{"formula": "2H-BaNiO₃", "case": "+3% biaxial strain parallel to (0001), zero out-of-plane strain", "xc": "DFT-r2SCAN", "strain energy Es [meV per atom]": 16.02, "mean in-plane stress (negative in compression) [GPa]": 6.003}
{"formula": "wurtzite InSb", "sg": "P6₃mc", "case": "+3.6% [11̄00]/[0001] shear strain", "xc": "PET-OMat-S (machine-learned potential)", "strain energy Es [meV per atom]": 2.424, "tangential stress [GPa]": 0.580}
{"formula": "Hg4SSeTe2", "sg": "I-42m", "case": "-1.2% uniaxial strain along [110]", "xc": "BEEF-vdW", "strain energy Es [meV per atom]": 0.489, "uniaxial stress (tension positive) [GPa]": -0.386}
{"formula": "InGa₄P₃Sb₂", "sg": "R3m", "case": "+3% biaxial strain parallel to (0001), zero out-of-plane strain", "xc": "r2SCAN+D3(BJ)-ATM", "strain energy Es [meV per atom]": 21.18, "mean in-plane stress (negative in compression) [GPa]": 4.319}
{"formula": "Zn4SeS2Te", "sg": "I-4", "case": "-1% biaxial strain in the (100) plane", "xc": "PET-MAD-S 1.6 (machine-learned potential)", "strain energy Es [meV per atom]": 0.983, "mean in-plane stress (negative in compression) [GPa]": -0.770}
{"formula": "Cu₂Al₂SeS₃", "sg": "C2", "case": "+2% [010] uniaxial strain, lateral dimensions fixed", "xc": "PET-OMAD-S (machine-learned potential)", "strain energy Es [meV per atom]": 2.443, "uniaxial stress (tension positive) [GPa]": 2.078}
{"formula": "NaLi₂AcP₂ (sodium lithium actinium phosphide)", "sg": "P3̄m1", "case": "-4.5% biaxial strain parallel to (0001), zero out-of-plane strain", "xc": "DFT (LDA)", "strain energy Es [meV per atom]": 39.97, "mean in-plane stress (negative in compression) [GPa]": -8.031}
{"formula": "NaCaLaF₆ (sodium calcium lanthanum fluoride)", "sg": "P3", "case": "-3% biaxial strain parallel to (0001), zero out-of-plane strain", "xc": "vdW-DF3-opt1", "strain energy Es [meV per atom]": 14.11, "mean in-plane stress (negative in compression) [GPa]": -6.064}
{"formula": "Sn₂PbSi₅ (tin lead silicide)", "sg": "P4̄2m", "case": "uniaxially strained by -0.75% along [001]", "xc": "r2SCAN+SOC", "strain energy Es [meV per atom]": 0.373, "uniaxial stress (tension positive) [GPa]": -0.603}
{"formula": "ilmenite-type ZnSnO3", "sg": "R-3", "case": "+2.4% uniaxial strain along [0001]", "xc": "DFT-r2SCAN", "strain energy Es [meV per atom]": 3.726, "uniaxial stress (tension positive) [GPa]": 4.386}
{"formula": "hexagonal diamond Si", "case": "+3% [11̄00]/[0001] shear strain", "xc": "DFT-r2SCAN", "strain energy Es [meV per atom]": 3.020, "tangential stress [GPa]": 1.599}
{"formula": "MgCdSe₂ (magnesium cadmium selenide)", "sg": "P4̄m2", "case": "-2.4% equibiaxial strain in (001)", "xc": "DFT-PBEsol", "strain energy Es [meV per atom]": 4.422, "mean in-plane stress (negative in compression) [GPa]": -1.089}